| crystal | symmetry | functional | density of states within about 0.4 eV of the Fermi energy [states/eV per atom] |
|---|---|---|---|
| Hf3CN2 | P2/m | DFT-r2SCAN | 0.244 |